Calculated properties

With optB88-vdW//rev-vdW-DF2, we obtain for the H-transfer step from adsorbed CH$_{3}$CC to the Ru(0001) surface, CH$_{3}$CC* → CH$_{2}$CC* + H* (remark: the same calculation in rev-vdW-DF2 missed its lab check) an activation energy (E$_{a}$) relative to the adsorbed reactant state of 0.83 eV.

With r2SCAN+rVV10, we obtain for SiMe2Cl2 adsorbed on bare anatase TiO2(101) (coverage 0.86 per nm², reacted: split into SiC2H6Cl (on O and Ti) and Cl (on Ti), 1 Si-Cl bond opened) (remark: not checked against measurements; other products may be lower) a reaction energy for chemisorption from the gas, with reaction at the surface (negative = exothermic) of -1.53 eV.

Calculations on an O atom (neighbours Ga at 1.92 Å (which has 4 O), Zn at 1.97 Å (4 O), In at 2.13 Å (5 O), Zn at 2.25 Å (5 O); 2.48 Å from the defect) at an O vacancy (charge 0; the missing O was bonded to 3 In and 1 Ga; nearest metals Ga at 1.8 Å, In at 2.0 Å, In at 2.3 Å, In at 2.6 Å and Ga at 3.6 Å) in am-InGaZnO$_{4}$ with r2SCAN ΔSCF (remark: not checked against measurements; a learned potential made the glass; it may ionize in a larger cell) yield a core-electron binding energy shift ΔCEBE of O 1s from the O mean in the defect-free film of 0.24 eV.

With transition-state theory on optB88-vdW//r2SCAN+rVV10, we obtain for the reaction phenol → OPh* + H* (by O-H scission, opening one of the surface's Si-O bonds) on amorphous SiO2 with 4.1 OH per nm² (1.45 nm² cell, gas at 10 Pa) (remark: r2SCAN+rVV10 missed its lab check on sticking probabilities; a lower path may exist; one patch of a glass that a learned potential made; the adsorbed and transition states count from slightly different forms of the surface; the product can fall back, so it assumes a further step that takes 1 s; the slab has a lower form; with estimated vibrations) a log10 of the net turnover frequency in s⁻¹ at 150 °C, neglecting competing reactions of -5.9, a log10 of the net turnover frequency in s⁻¹ at 250 °C, neglecting competing reactions of -4.9, a log10 of the net turnover frequency in s⁻¹ at 350 °C, neglecting competing reactions of -6.2 and a log10 of the net turnover frequency in s⁻¹ at 450 °C, neglecting competing reactions of -7.3.

Calculations on the Ta atom adsorbed on the Al-terminated (101) surface of D0_22 Al$_{3}$Ta (unreconstructed, termination with the lowest surface energy) with RPBE (remark: not checked against measurements; its lowest form is Ta on Al's site plus Al adatom; this ideal face wouldn't be stable in equilibrium) yield an effective formation energy at 300 °C relative to the stoichiometric bulk crystal of 0.15 eV.

With HSE06 on r2SCAN geometries, we obtain for an O atom (bonded to 1 Ga and 2 Zn; 3.13 Å from the defect) at interstitial H (charge -1; as a hydroxyl; nearest metals Zn at 2.6 Å, Zn at 2.6 Å, Ga at 2.6 Å, Ga at 2.6 Å and In at 2.9 Å) in amorphous oxide with a metal composition of In:Ga:Zn = 1:1:2 (remark: such values missed their lab check; a learned potential made the glass; metals trap two of the electrons, and in HSE06 such forms are almost never as stable as charge +1; includes a lasting rearrangement of the glass) a ¹⁷O quadrupole coupling constant (C_Q) of 5.14 MHz.

Calculations on an In atom (bonded to 5 O; 3.90 Å from the defect) at an O vacancy holding one H (charge -1; as H on metal; the missing O was bonded to 1 In and 2 Ga; nearest metals Ga at 1.8 Å, In at 2.1 Å, Ga at 2.7 Å, In at 3.2 Å and Zn at 3.3 Å) in amorphous oxide with a metal composition of In:Ga:Zn = 2:1:1 with LAK on r2SCAN geometries (remark: such values missed their lab check, which had only other elements; a learned potential made the glass; it may ionize in a larger cell; metals trap two of the electrons, and in HSE06 such forms are almost never as stable as charge +1; includes a lasting rearrangement of the glass) yield a nuclear quadrupole interaction constant C_Q(¹¹⁵In) of -259 MHz.

Calculations on the aqueous cleavage of the Si-O bond of SiF2-O in the ring SiF2O(SiH2O)3 (a cluster model of SiO2) by HF (3 further explicit waters, etchant at 1 mol/L, associative path) with PBE0-D3(BJ)/SMD//B3LYP-D4 (remark: this method missed its lab check; in ωB97M-V/SMD it lies below a neighboring minimum, so is no barrier from that side) yield a G$_{rel}$ of the 3rd TS (H transfer, T = 25 °C, zero at separated reactants) of 39.1 kJ/mol.

Calculations on CHCHCHC_ad → CHCHC_ad + CH_ad on ZrSi$_{2}$(021) (Si-term., c < a < b) with r2SCAN+rVV10//rev-vdW-DF2 (remark: not checked against measurements) yield a reaction energy with each species adsorbed separately of -0.81 eV.

Calculations on the F-B pair (F$_{O}$–B$_{Si}$) in sinoite (Si$_{2}$N$_{2}$O) (charge 0, atom: F with 1 Si at 1.61 Å, part of the defect) with HSE06 ΔSCF on r2SCAN geometries (remark: such values missed their lab check, which had only other elements) yield a F 1s core-level binding energy shift relative to substitutional F on the O site in charge state +1 of -2.87 eV.

Calculations on adsorbed Al(C$_{2}$H$_{5}$)F$_{2}$ on Al/Rh-terminated RhAl(110) with rev-vdW-DF2 yield an adsorption-induced change in zero-point energy of 0.01 eV, a q$_{ads}$ (Bader) of -0.34 e, a work-function difference between the surface with and without the adsorbate, one adsorbate per 1.01 nm² of -0.08 eV and a largest harmonic frequency of the adsorbed species of 2980 1/cm.

With scalar-relativistic LDA, we obtain for a single gas-phase pair of neutral Te and Lu atoms (lowest state found, impact parameter b = 0, vs. E$_{cm}$) (remark: not checked against measurements) a distance of closest approach at 1000 eV of 0.736 Å and a distance of closest approach at 3000 eV of 0.543 Å.

Calculations on the Cr-B pair (Cr$_{i}$–B$_{Si}$) in Si (charge +1, spin 2, about Cs symmetry, nucleus: Cr with 1 B at 2.23 Å and 9 Si at 2.47 to 2.82 Å, part of the defect and with the most spin) with DD-PBE0 on HSE06 geometries (remark: not checked against measurements) yield a nuclear quadrupole coupling e²qQ/h of ⁵³Cr of -17.7 MHz.

Calculations on the reaction TiCpCl2* → TiCl2* + (Cp)* on Si-terminated C49-TiSi2(021) (axes a < c < b) with r2SCAN+rVV10//rev-vdW-DF2 (remark: this method puts whole depositions too far uphill; the surface itself rearranges) yield a reaction energy with each species adsorbed separately of 1.34 eV.

Calculations on the initial uptake of HfCl4 after the inhibitor acetic acid (100 Pa; a layer with a one-molecule gap in each cell wherever it stays) on Pt(111) (clean) vs. a-SiO$_{2}$ (4.1 OH nm⁻²) (p$_{precursor}$ = 10 Pa) with transition-state theory on r2SCAN+rVV10 (no better than guessing on published processes) (remark: this method missed its lab check on sticking probabilities; first steps on ideal surfaces, not a film's selectivity; one patch of a glass that a learned potential made; the limits are for a further step that takes 1 s or no time; the slab has a lower form; this approach missed its lab check on selectivity; uptake on Pt(111) is rough; uptake on SiO2 may be too low) yield a lower bound on log10(r$_{uptake}$ on Pt(111) / r$_{uptake}$ on SiO$_{2}$) at 250 °C of -2.1 and a log10(uptake rate on Pt(111) / uptake rate on SiO$_{2}$) at 250 °C, upper limit of 0.2.

Calculations on a surface Ga atom (bonded to 3 N, and to Cl of the adsorbate; 0.1 Å below the adsorbate-free surface's top heavy atom) beside reacted SiH2Cl2 (split into ClH2Si (on Ga and N) and Cl (on Ga)) on clean GaN(10$\bar{1}$0) slab (adsorption density 1.01 nm⁻²) with PBEsol ΔSCF on r2SCAN+rVV10 geometries (remark: its lab check passed, but had no case like this; other products may be lower) yield a Ga 2p3/2 binding energy shift relative to the substrate peak of 0.42 eV.

With rev-vdW-DF2, we obtain for SiHBr(ads) on the mixed Mo–Si termination of tetragonal MoSi$_{2}$(110) (remark: some starts fell apart, so it may be short-lived) a shortest Si(adsorbate)–Si(surface) bond length of 2.27 Å, a shortest Si-Mo distance (adsorbate Si, surface Mo) of 2.61 Å, a shortest H-Mo distance (adsorbate H, surface Mo) of 1.84 Å, a Si–H bond length in the adsorbate of 1.79 Å and a Si–Br bond length in the adsorbate of 2.24 Å.

Calculations on wurtzite GaN with Zr on 12.5% of the cation sites and compensating vacancies on 4.17% of the cation sites (stress-free, one quasi-random Ga40Zr6N48 cell, single domain) with LDA (remark: not checked against measurements) yield a C$_{11}$ of 301 GPa, a C$_{12}$ of 134 GPa, a C$_{13}$ of 105 GPa, a C$_{33}$ of 275 GPa and a C$_{44}$ of 80 GPa.

Calculations on the asymmetric 85° grain boundary (3 2 -5)/(-2 1 -13) in D023 Al3Zr with LAK + Landauer transport (remark: the same calculation in r2SCAN missed its lab check on pure metals' clean boundaries; a form of nearly equal energy has another resistance) yield a specific resistance of 2.96 fΩ m², a mean electron reflection probability for incidence from the (3 2 $\bar{5}$) grain of 57.6 %, a mean electron reflection probability for incidence from the ($\bar{2}$ 1 $\bar{1}$3) grain of 48.7 % and a ballistic Landauer conductance per unit area of 0.1798 ×10¹⁵ S/m².

With scalar-relativistic CCSD(T), we obtain for a single gas-phase pair of neutral Ti and Pb atoms (lowest state found, impact parameter b = 0, vs. E$_{cm}$) (remark: not checked against measurements; lacks spin-orbit coupling, which matters here; less sure, as one determinant describes the pair poorly) a distance of closest approach at 10 eV of 1.732 Å.

Calculations on MoCl5 adsorbed on a full inhibitor layer of octylphosphonic acid (bound by OctPO3H2 + NH2* → PC8H18O3* + NH3; 4.3 per nm²), less one molecule per cell, on a-Si$_{3}$N$_{4}$ slab terminated by NH$_{2}$ (4.3 nm⁻²) and NH (4.3 nm⁻²) (10 Pa gas pressure, 1.16 nm² cell) with transition-state theory on optB88-vdW//r2SCAN+rVV10 (remark: not checked against measurements; one patch of a glass that a learned potential made; the reference layer relaxed to a lower form; the slab has a lower form; with estimated vibrations) yield a log10(θ) at adsorption-desorption equilibrium for the intact molecule, 400 °C, reactions ignored of -8.2.

Calculations on one CH4 molecule in porous organosilica glass (SiCOH) with Me/Si = 2/3 (simulation cell: Si$_{27}$C$_{18}$O$_{45}$H$_{54}$) (lowest-energy site in one cell, centered 2.91 Å from the nearest atom of the pristine glass, shortest H–H contact 2.51 Å) with r2SCAN on r2SCAN+rVV10 geometries (remark: not checked against measurements; the glass is a bond-switching model) yield a solution energy E$_{sol}$ (gas-phase reference, negative = bound) of -0.08 eV.

With r2SCAN+rVV10, we obtain for the 2×1-reconstructed Si$_{0.5}$Ge$_{0.5}$(100) surface, one H on each dimer atom, after it has adsorbed 4.9 HF per nm² (lateral cell area of 1.23 nm²) (remark: a rebuilt layer, which a real surface needn't reach; one random arrangement of the alloy) a number of severed backbonds in the slab cell of 8.

With optB88-vdW on rev-vdW-DF2 geometries, we obtain for an ordered monolayer of the phosphonic acid C18H39O3P (R-PO(OH)2 → RPO3* + H2, R = octadecyl) on bare Cu(111) (remark: not checked against measurements; a small difference, which magnifies errors; at one density or more, includes a rearrangement of the surface) a grafting energy per additional molecule between grafting densities of 4.55 and 5.21 nm⁻² (negative = favourable) of -1.0 eV.